Compound; Space group; Case; Method; Isotropic HFCC for ¹³C [MHz]; Dipolar ¹³C hyperfine coupling constant T (A∥ = a_iso + 2T) [MHz]; net spin within the atom's Voronoi cell [electrons]
cubic diamond (carbon); -; substitutional Ni dopant (Ni_{C}), charge 0, spin 1, about C3v symmetry, nucleus: C with 4 C at 1.54 to 1.56 Å, 2.94 Å from the atom with the most spin, mean of 3 alike; PBEsol on HSE06 geometries; 3.74; -0.47; 0.011
3C-SiC; F-43m; Au on Si's site, 3C polytype, charge 0, spin 3/2, about Td symmetry, nucleus: C with 3 Si at 1.85 Å and 1 Au at 2.12 Å, 2.12 Å from the atom with the most spin, mean of 4 alike; DD-PBE0 on HSE06 geometries; 10.1; 10.3; 0.380